Calculated properties

Q: What does r2SCAN+U give for La1 Ni1 O6 Ru1 Sr1 (Pc)?
A: The magnetization M is 0.00 μB per atom.

Q: What does r2SCAN give for Sn2 Ti8 W1 (Immm)?
A: The magnetization M is 0.00 μB per atom.

Task: estimate the r2SCAN+rVV10 result for Hf1 Mn2 Se6 Tl3 (C2/m).
Answer: magnetization M 0.76 μB per atom

Q: What does r2SCAN+U give for Co1 O24 P6 Sb3 (P1)?
A: The magnetization M is 0.12 μB per atom.

Task: estimate the r2SCAN result for Ag1 Co2 Y2 (Cmmm).
Answer: magnetization M 0.00 μB per atom

Task: estimate the r2SCAN+rVV10 result for ordered K1.5Li0.5NpTe3 (C2/m).
Answer: magnetization M 0.00 μB per atom

Q: What does r2SCAN+U+rVV10 give for Cs2VI5Cl (Cm)?
A: The magnetization M is 0.11 μB per atom.

Q: What does r2SCAN give for In1 Ni2 Ru1 Sc4 (R-3m)?
A: The magnetization M is 0.10 μB per atom.

Q: What does r2SCAN+rVV10 give for Ce2 Hf1 K3 Se6 (C2/m)?
A: The magnetization M is 0.00 μB per atom.

Task: estimate the r2SCAN+U result for Fe4 Mg1 O16 P4 (P1).
Answer: magnetization M 0.00 μB per atom

Q: What does r2SCAN give for Co1 In1 La3 (C2/m)?
A: The magnetization M is 0.00 μB per atom.

Q: What does r2SCAN+U give for Cu2CoSeO6 (P-1)?
A: The magnetization M is 0.00 μB per atom.

Task: estimate the r2SCAN result for Ir8 Ni2 V1 (C2/m).
Answer: magnetization M 0.00 μB per atom

Task: estimate the r2SCAN result for Mo1 N8 Na4 U3 (R-3m).
Answer: magnetization M 0.00 μB per atom

Task: estimate the r2SCAN result for Al2 Sc2 Zn1 (C2/m).
Answer: magnetization M 0.00 μB per atom

Q: What does r2SCAN give for Fe6 Mn1 Ti5 (Immm)?
A: The magnetization M is 0.69 μB per atom.

Q: What does r2SCAN give for Ga2 In2 La3 (C2/m)?
A: The magnetization M is 0.06 μB per atom.

Task: estimate the r2SCAN+rVV10 result for Ba3Rh4Sb4 (Immm).
Answer: magnetization M 0.04 μB per atom

Task: estimate the r2SCAN result for Ba1 O8 P2 Tc1 (C2/m).
Answer: magnetization M 0.00 μB per atom

Q: What does r2SCAN give for Ca3 Cu6 O32 P8 (P1)?
A: The magnetization M is 0.03 μB per atom.

Q: What does r2SCAN+rVV10 give for Ce1 K1 Pu1 S4 (Imma)?
A: The magnetization M is 0.71 μB per atom.

Q: What does r2SCAN give for Fe1 Ge2 La1 Rh1 (I-4m2)?
A: The magnetization M is 0.00 μB per atom.

Q: What does r2SCAN give for Cd1 F6 Na1 Zn1 (P42nm)?
A: The magnetization M is 0.11 μB per atom.

Q: What does r2SCAN+U give for ordered CeBr0.5Cl2.5 (Pm)?
A: The magnetization M is 0.25 μB per atom.

Q: What does r2SCAN+U+rVV10 give for PbVOBr4 (C2)?
A: The magnetization M is 0.00 μB per atom.

Task: estimate the r2SCAN+U result for Cu2 Ni1 O2 (C2/c).
Answer: magnetization M 0.00 μB per atom

Task: estimate the r2SCAN+U result for BaMnO3 (P-6m2).
Answer: magnetization M 0.00 μB per atom

Task: estimate the r2SCAN result for Co1 Nb1 Ni6 (C2/m).
Answer: magnetization M 0.49 μB per atom

Task: estimate the r2SCAN result for Cu1 S2 Ti1 (R3m).
Answer: magnetization M 0.21 μB per atom

Task: estimate the r2SCAN result for In1 Si2 Sr5 (I4/mcm).
Answer: magnetization M 0.00 μB per atom

Q: What does r2SCAN give for MnRuIrSi (F-43m)?
A: The magnetization M is 0.00 μB per atom.

Task: estimate the r2SCAN+U result for BaPuO4(OH)·H2O (P-1).
Answer: magnetization M 0.00 μB per atom